First-principles data

r2SCAN on HSE06 geometries gives Cu on Zn's site next to interstitial Li in wurtzite ZnO (space group P63mc) (charge +1, spin 1/2, about C1 symmetry, nucleus: Cu with 4 O at 1.87 to 2.29 Å and 1 Li at 2.41 Å, part of the defect and with the most spin) (remark: not checked against measurements) an e²Qq/h for ⁶³Cu of 73.6 MHz. DD-PBE0 on HSE06 geometries gives substitutional Cu on the Hf site (Cu_{Hf}) in zircon-type hafnium orthosilicate (charge 0, spin 3/2, about Cs symmetry, nucleus: Cu with 6 O at 1.98 to 2.18 Å, part of the defect and with the most spin) (remark: not checked against measurements; a lower, rearranged state exists; the ground state is unsure) an e²Qq/h for ⁶³Cu of -9.80 MHz. DD-PBE0 on HSE06 geometries predicts that the Cu-Mg pair (Cu_{i}–Mg_{Al}) in corundum (aluminium oxide) (charge -1, spin 1/2, about C3 symmetry, nucleus: Cu with 2 Al at 2.12 to 2.35 Å and 6 O at 2.14 to 2.18 Å, part of the defect, 2.12 Å from the atom with the most spin) (remark: not checked against measurements; this charge is never the stable one) has an e²Qq/h for ⁶³Cu of -4.16 MHz.